{"compound": "hydroxylated α-quartz SiO2(0001) (9.7 geminal OH/nm²)", "system": "C atom (in C12H31N4W; bonded to N and 3 C; one of 2 alike) of reacted W(NtBu)2(NMe2)2 (turned into C12H31N4W (with H from the slab, on O)), 0.70 nm⁻² coverage", "method": "HSE06 ΔSCF on r²SCAN+rVV10 geometries", "remark": "its lab check passed, but had no case like this; other products may be lower", "core-level C 1s binding energy (from the vacuum level of the adsorbate-free surface, calibrated to one measured line) [eV]": 291.38}
{"compound": "p(2×2) asymmetric-dimer reconstruction of clean Si(100)", "system": "C atom (in C6H7; bonded to H and 2 C; one of 4 alike) of reacted Pt(MeCp)Me3 (split into C8H13Pt (on Si) and CH3 (on Si)), 0.85 nm⁻² coverage", "method": "HSE06 ΔSCF on r²SCAN+rVV10 geometries", "remark": "its lab check passed, but had no case like this; other products may be lower; less sure, as electrons probably drifted into a level that the hole pulls down", "core-level C 1s binding energy (from the vacuum level of the adsorbate-free surface, calibrated to one measured line) [eV]": 289.44}
{"compound": "H_fcc/Ru(0001) at θ_H = 1", "system": "C atom (in C4H10AlO; bonded to 3 H and Al) of reacted AlMe2(OiPr) (split into C4H10AlO (on Ru) and CH4 (with H from the slab, with no bond to the surface)), 0.99 nm⁻² coverage", "method": "RPBE ΔSCF on r²SCAN+rVV10 geometries", "remark": "its lab check passed, but had no case like this; other products may be lower", "core-level C 1s binding energy (from the Fermi level, calibrated to one measured line) [eV]": 283.41}
{"compound": "hydroxylated monoclinic HfO2(-111), with 2.3 terminal OH and 2.3 bridging OH per nm²", "system": "C atom (in C7H9Ru; bonded to 2 H and 2 C) of the adsorbed product of the step O-H* + Ru(EtCp)2 → O-Ru(EtCp)* + EtCpH, coverage 0.76 per nm²", "method": "PBEsol ΔSCF on r²SCAN+rVV10 geometries", "remark": "its lab check passed, but had no case like this; the product may have lower forms", "core-level C 1s binding energy (from the vacuum level of the adsorbate-free surface, calibrated to one measured line) [eV]": 290.25}